Computed values

When AlBe<sub>4</sub>Si<sub>2</sub>C<sub>4</sub>N (P3m1, No. 156) is calculated with HSE06 with spin-orbit coupling, the calculated band gap is 2.13 eV.
When HfO<sub>2</sub> (hafnia) (Pbca, No. 61) is calculated with DFT-HSE06, the calculated band gap is 5.66 eV. When HfO2 (monoclinic, P21/c) is measured, the band gap is 6.0 eV (approximate).
When V<sub>3</sub>RhO<sub>9</sub> (P6<sub>3</sub>/mmc, No. 194) is calculated with DFT-r2SCAN, the calculated band gap is 1.57 eV.
When HfRaS<sub>3</sub> (P6<sub>3</sub>/mmc, No. 194) is calculated with DFT-HSE06, the calculated band gap is 0.98 eV.